DFT results

β-Si3N4(0001) with 6.0 NH2 and 6.0 NH per nm², Cl atom (bonded to Ta) of intact adsorbed TaCl5, coverage 0.67 per nm² by HSE06 ΔSCF on r2SCAN+rVV10 geometries (remark: not checked against measurements; a bond of the surface opens) -> Cl 2p3/2 BE shift from the 5-atom average of Cl bonded to Ta in gas-phase TaCl$_5$ -4.54 eV